| formula | symmetry | method | average distance from the Nb site to its 14 nearest neighbors [Å] |
|---|---|---|---|
| Nb3Mo5 | C2 | DFT-r2SCAN | 2.959 |
| NbTiSi4 | C2/m | DFT-r2SCAN | 2.851 |